According to r²SCAN, an oxygen divacancy in α-quartz SiO2 (P3_221, trigonal) (net charge 0 e) (remark: such values missed their lab check) has an O 1s binding energy shift relative to defect-free bulk in the initial-state approximation (single atom 3.3 Å from the defect centre) of 0.01 eV, an O 1s binding energy shift relative to defect-free bulk in the initial-state approximation (single atom 3.4 Å from the defect centre) of 0.02 eV, an initial-state O 1s core-level binding-energy shift relative to the perfect crystal, averaged over 2 atoms 3.5 Å from the defect center of -0.03 eV, an O 1s binding energy shift relative to defect-free bulk in the initial-state approximation (single atom 3.7 Å from the defect centre) of 0.07 eV, an O 1s binding energy shift relative to defect-free bulk in the initial-state approximation (single atom 4.3 Å from the defect centre) of -0.06 eV and an O 1s binding energy shift relative to defect-free bulk in the initial-state approximation (single atom 5.2 Å from the defect centre) of -0.10 eV.